We ran r2SCAN+rVV10 on Se substituting for I in CaMn2I6 [P-31m] (1 in 18) and found that its lattice parameter along the a axis is 7.284 Å, its length of lattice vector c is 6.909 Å, its mean dopant-site bond length (CN = 3) is 2.640 Å and its relative variation of the volume per atom is -1.791 %.
We ran DFT-r2SCAN on Al₄NiPtRu₂ [P4mm] and found that its lattice parameter along the a axis is 3.017 Å and its length of lattice vector c is 11.57 Å.
We ran r2SCAN+D3(BJ) on P substituting for Se (P_{Se}) (site 2 of 4) in HfSeTe [Pm] (1 in every 8 substituted) and found that its lattice parameter along the a axis is 6.668 Å, its b is 3.832 Å, its length of lattice vector c is 13.08 Å, its mean dopant-site bond length (CN = 3) is 2.521 Å and its relative variation of the volume per atom is -1.936 %.
When Zn substituting for Sn (Zn_{Sn}) (next to 6 In and 6 Sn) in Sn₅In₇ [Pmm2] (1 in every 15 substituted) is calculated with DFT-PBEsol (remark: doubtful: the k-mesh, or the interpolation on it, may be too coarse), the lattice parameter along the a axis is 3.327 Å, the b is 10.17 Å and the length of lattice vector c is 9.140 Å.
When Mg substituting for Ag (Mg_{Ag}) in Zn₄AgBa₂Ge₃ [P4̄m2] (1 in every 4 substituted) is calculated with DFT-r2SCAN, the lattice parameter along the a axis is 4.506 Å, the length of lattice vector c is 10.78 Å, the mean dopant-site bond length (CN = 4) is 2.686 Å and the relative variation of the volume per atom is 0.357 %.
When In substituting for Zr in β-ZrSi [Cmcm] (1 in 12) is calculated with DFT-r2SCAN, the lattice parameter along the a axis is 3.787 Å, the b is 9.987 Å, the length of lattice vector c is 3.760 Å, the mean dopant-site bond length (CN = 7) is 2.928 Å and the relative variation of the volume per atom is 0.900 %.
When As substituting for Se (As_{Se}) (next to 1 V and 2 Zr) in VZrSe₄ [P2/m] (25% As doping) is calculated with r2SCAN+D3(BJ), the lattice parameter along the a axis is 5.959 Å, the b is 3.547 Å, the length of lattice vector c is 6.231 Å, the mean dopant-site bond length (CN = 3) is 2.611 Å and the relative variation of the volume per atom is -3.474 %.
We ran DFT-r2SCAN on Te substituting for Ga (Te_{Ga}) in zinc-blende GaN [F4̄3m] (1 in every 16 substituted) and found that its lattice parameter along the a axis is 4.555 Å, its mean dopant-site bond length (CN = 4) is 2.248 Å and its relative variation of the volume per atom is 3.863 %.
When In substituting for Al in γ′-Ni3Al [Pm-3m] (11.1% In) is calculated with DFT-PBEsol, the lattice parameter along the a axis is 3.539 Å, the mean dopant-site bond length (CN = 12) is 2.568 Å and the relative variation of the volume per atom is 1.674 %.
We ran DFT-r2SCAN on W substituting for Ga (W_{Ga}) in GaAs (1 in every 16 substituted) and found that its lattice parameter along the a axis is 5.676 Å, its mean dopant-site bond length (CN = 4) is 2.439 Å and its relative variation of the volume per atom is 0.496 %.
When In substituting for Co (In_{Co}) in Co₃Si [P6₃/mmc] (1 in every 18 substituted) is calculated with DFT-r2SCAN, the lattice parameter along the a axis is 4.974 Å, the length of lattice vector c is 3.969 Å, the mean dopant-site bond length (CN = 12) is 2.562 Å and the relative variation of the volume per atom is 4.442 %.
We ran DFT-r2SCAN on Zr substituting for Ta (Zr_{Ta}) (site 1 of 3) in NbTa₇ [I4/mmm] (7.14% Zr doping) and found that its lattice parameter along the a axis is 4.693 Å, its length of lattice vector c is 13.30 Å, its mean dopant-site bond length (CN = 8) is 2.921 Å and its relative variation of the volume per atom is 1.501 %.
When SnHfS₃Se [P1̄] is calculated with r2SCAN+D3(BJ), the lattice parameter along the a axis is 3.675 Å, the b is 6.362 Å and the length of lattice vector c is 12.56 Å.
When Br substituting for N (Br_{N}) in B1 InN (1 in every 16 substituted) is calculated with DFT-r2SCAN, the lattice parameter along the a axis is 4.772 Å, the mean dopant-site bond length (CN = 6) is 2.628 Å and the relative variation of the volume per atom is 7.266 %.
When Ni substituting for Sc (Ni_{Sc}) (site 2 of 2) in Sc₂S₃ [Fddd] (1 in every 16 substituted) is calculated with DFT-HSE06, the lattice parameter along the a axis is 7.346 Å, the b is 10.43 Å, the length of lattice vector c is 22.01 Å, the mean dopant-site bond length (CN = 6) is 2.462 Å and the relative variation of the volume per atom is -1.140 %.
When Bi substituting for Zr in a sheet of HfZrSnSe6 (1 in 4) is calculated with DFT-r2SCAN, the lattice parameter along the a axis is 6.649 Å, the thickness t measured between outermost atomic centres is 3.192 Å, the mean dopant-site bond length (CN = 6) is 2.859 Å and the relative variation of the area per atom is 1.057 %.